Compound  Space group  Method  Remark  Result
orthorhombic ScAg3In  No. 63  r²SCAN  -  5p orbital population per In atom (occupied states) 2.9; occupied In 5p band center relative to the Fermi level -2.97 eV
monoclinic Sr3Cu2In4  No. 12  r²SCAN  -  Drude plasma frequency 3.24 eV; r.m.s. Fermi speed 4.81 ×10⁵ m/s; λ × ρ0 24.9 ×10⁻¹⁶ Ω m²; smallest principal plasma frequency 2.30 eV; largest intraband plasma frequency 4.04 eV; best-axis ρλ 15.9 ×10⁻¹⁶ Ω m²
cubic TbFe4P12  No. 204  r²SCAN  metallic, and in good metals electrons carry most of the heat  Pugh ratio (K/G) 1.31; P-wave velocity VP 7.92 km s⁻¹; sound velocity vT (shear mode) 4.88 km s⁻¹; vm 5.38 km s⁻¹; θ_Debye 669 K; κ_min 1.7 W m-1 K-1
triclinic Ca8Fe5W3O24  No. 2  r2SCAN+U  -  bulk modulus 164 GPa